Calculated properties

gaseous SnCl3(NEtMe), name: trichloro(ethylmethylamido)tin
functional: G0W0@ωB97X-D3(BJ)//ωB97X-D3(BJ)
remark: not checked against measurements
binding energy of occupied level 2 (counted from the highest, with levels of like energy grouped): 11.9 eV
binding energy of occupied level 3 (counted from the highest, with levels of like energy grouped): 11.9 eV
binding energy of occupied level 4 (counted from the highest, with levels of like energy grouped): 12.3 eV
binding energy of occupied level 5 (counted from the highest, with levels of like energy grouped): 13.1 eV
binding energy of occupied level 6 (counted from the highest, with levels of like energy grouped): 13.2 eV
binding energy of occupied level 7 (counted from the highest, with levels of like energy grouped): 13.6 eV

gaseous SnMe(NMe2)3, name: tris(dimethylamido)(methyl)tin
functional: G0W0@ωB97X-D3(BJ)//ωB97X-D3(BJ)
remark: not checked against measurements
binding energy of occupied level 2 (counted from the highest, with levels of like energy grouped): 8.0 eV
binding energy of occupied level 3 (counted from the highest, with levels of like energy grouped): 8.7 eV
binding energy of occupied level 4 (counted from the highest, with levels of like energy grouped): 10.7 eV
binding energy of occupied level 5 (counted from the highest, with levels of like energy grouped): 11.1 eV
binding energy of occupied level 6 (counted from the highest, with levels of like energy grouped): 11.3 eV
binding energy of occupied level 7 (counted from the highest, with levels of like energy grouped): 12.8 eV